Calculated properties

trigonal MgZn₅O₆ (P3̄m1), ε_[112̄0] = -3%, uniaxial
functional: DFT (PBE)
me*: 0.20 m0

tetragonal Ba₃ZrTi₂O₉ (P4mm), P = 15 GPa
functional: AM05
me*: 0.59 m0

tetragonal lanthanum tantalate (P4̄m2), keeping the LuTaO₄ lattice
functional: DFT (PBE)
remark: doubtful
me*: 0.76 m0

triclinic Mg₄SSeTe₂ (P1)
functional: DFT (PBEsol)
me*: 0.22 m0

stishovite (SiO2) (P42/mnm)
functional: DFT-LDA
me*: 0.46 m0
observed: SiO2 (amorphous): electron mass 0.5 m_e (film, tunnelling effective mass, thermally grown thin oxide, Fowler-Nordheim tunnelling)

Pb4Ti2Sb2O13 (Imm2)
functional: DFT-LDA
me*: 0.30 m0

orthorhombic AgAuO (Cmme)
functional: DFT (PBE)
me*: 0.42 m0

monoclinic manganese phosphorus trisulfide (C2/m), ε_[010] = +0.75%, uniaxial
functional: DFT-LDA
me*: 1.40 m0

Ge8S2Se5Te (Pm), +2% uniaxial strain along [100]
functional: r2SCAN meta-GGA
me*: 0.26 m0

tetragonal Hf₂TiSiO₈ (I4̄m2), applied [110]–[001] shear of +1.2%
functional: LAK
me*: 1.80 m0

rhombohedral Pb₂ZrHfO₆ (R3m)
functional: r2SCAN meta-GGA
me*: 0.37 m0

orthorhombic MgHf₂O₅ (Cmcm), keeping the MgTi₂O₅ lattice
functional: LDA+U
me*: 1.18 m0

monoclinic PbCdSe₂ (Cm)
functional: DFT (PBEsol)
remark: doubtful
me*: 0.66 m0

Cd5Se4Te (I-4m2)
functional: DFT (PBE)
me*: 0.05 m0

orthorhombic BVO₄ (Cmmm)
functional: PBEsol+U
remark: doubtful: the gap is so narrow that the bands may be inverted
me*: 0.44 m0

GeSi2O6 (C2), -0.5% biaxial strain in the (001) plane
functional: DFT (PBEsol)
me*: 0.52 m0

rhombohedral Al₂ScInN₄ (R3m)
functional: DFT (PBEsol)
me*: 0.56 m0

cubic RbPbBr3 (Pm-3m), on the lattice of CsPbBr3
functional: BLYP
me*: 0.22 m0

trigonal WMoSe₂Te₂ (P3m1), P = 0.5 GPa
functional: DFT-LDA
me*: 0.45 m0

GeSe, sheet, on the lattice of GeTe
functional: DFT-LDA
me*: 0.14 m0

rhombohedral rubidium hexafluoroarsenate (R3̄)
functional: DFT (PBEsol)
me*: 0.92 m0

MgCd4Zn3O8 (Pm), -2.4% uniaxial strain along [001]
functional: DFT (PBEsol)
remark: doubtful: the gap is so narrow that the bands may be inverted
me*: 0.07 m0

cubic tin nitride (I4̄3d)
functional: r2SCAN meta-GGA
me*: 0.10 m0

trigonal ordered Ge₀.₅Si₀.₅C (P3m1)
functional: DFT (PBEsol)
me*: 0.32 m0

TiO2(B) (C2/m), +3.6% uniaxial strain along [001]
functional: r2SCAN meta-GGA
me*: 1.76 m0
observed: unstrained TiO2 (anatase, I41/amd): electron mass 1 m_e (smallest effective mass, slightly oxygen-deficient)

Zr3Cl4F2, sheet, -1.5% uniaxial strain in its plane, at right angles to a shortest lattice vector
functional: DFT (PBEsol)
remark: doubtful
me*: 1.08 m0

rhombohedral ordered AlAs₀.₈Sb₀.₂ (R3m)
functional: DFT (PBEsol)
me*: 0.32 m0

monoclinic Mg₂CdHgTe₄ (Cm), +1.5% (001) biaxial strain, out-of-plane dimension fixed
functional: RPBE
me*: 0.10 m0

Ga5P2As3 (I-4m2), +0.5% uniaxial strain along [100]
functional: DFT (PBE)
me*: 0.04 m0

tetragonal PbAl₂HfO₆ (P4/mmm), P = 6 GPa
functional: DFT (PBE)
me*: 0.52 m0

orthorhombic Sr₂ZnP₂ (Ibam)
functional: PBE+D3
me*: 0.57 m0

Mg2SnSiN4 (I-4), -1% biaxial strain in the (001) plane
functional: DFT (PBEsol)
me*: 0.26 m0